Computed values

Formula, Symmetry, Case, Functional, Remark, Result, measured
monoclinic bismuth selenide, "C2/m, no. 12", -, vdW-DF2, -, calculated band gap 0.33 eV, "Bi2Se3 (tetradymite, R-3m): band gap = 0.27 eV (298 K)"
tetragonal La₅BiSe₄, "I4/m, no. 87", -, DFT (PBEsol), -, formation energy -1.81 eV/atom, -
tetragonal Rb₃NbO₄, "I4̄2m, no. 121", biaxially strained by +4.5% in the (100) plane, DFT (r2SCAN), -, electron effective mass 0.60 m_e, -
Al3SiCP2N, Pm, -, MACE-MPA-0 (machine-learned potential), -, elastic Debye temperature 611.7 K, -
trigonal Cd₂PtSSe₂, "P3̄m1, no. 164", -, DFT (r2SCAN), -, density 8.202 g/cm³; mean distance to the nearest neighbour 2.655 Å; lattice constant a 3.835 Å; lattice constant c 9.697 Å; mean distance from the Pt site to its 6 nearest neighbours 2.599 Å, -
hexagonal TaNiGe, "P6̄2m, no. 189", -, SevenNet-0 (machine-learned potential), -, volume 14.4 Å³/atom, -
cubic TaW₂Rh, "Fm3̄m, no. 225", -, DFT (r2SCAN), -, density of states within about 0.2 eV of the Fermi level 1.344 states/eV per atom; mean Fermi velocity 2.704 10⁵ m/s, -
monoclinic sulfur dioxide, "P2₁, no. 4", pressurized to 1 GPa, HSE06+D3, -, lattice constant a 3.942 Å; lattice constant b 4.305 Å; lattice constant c 6.286 Å; density 2.042 g/cm³; mean distance to the nearest neighbour 1.423 Å; shortest distance from O to its first shell of neighbours 1.423 Å, SO2 (phase not stated) at ambient pressure: density = 1.928 g/cm³ (82 K)
monoclinic Ti₃Al₇, "C2/m, no. 12", -, DFT (PBEsol), -, volume 15.6 Å³/atom, -
rhombohedral MoBiF₆, "R3̄, no. 148", -, DFT (PBEsol), doubtful, hole mass (harmonic mean over directions) 3.280 m_e, -
monoclinic Mg₄Te₂I₃Br, "Cm, no. 8", -, PET-OMat-S+D3(BJ) (machine-learned potential), -, formation energy -1.21 eV/atom, -
tetragonal Ti₂Ni₂Au, "P4/mbm, no. 127", -, SevenNet-l3i5 (machine-learned potential), without LO-TO splitting, highest zone-center phonon 288 cm-1, -
hexagonal KLuO₂, "P6₃/mmc, no. 194", -, WC, -, electron effective mass 0.39 m_e, -
tetragonal Ca₂CoPtN, "P4/mmm, no. 123", -, DFT (r2SCAN), -, lattice constant a 4.987 Å; lattice constant c 3.456 Å; density 6.729 g/cm³; mean distance to the nearest neighbour 2.295 Å, -
Ba2AgIn4Al3, P-4m2, -, DFT (PBEsol), -, volume 25.7 Å³/atom, -
tetragonal FeIr₄In₃, "P4/mmm, no. 123", -, r²SCAN-L, -, volume 16.3 Å³/atom, -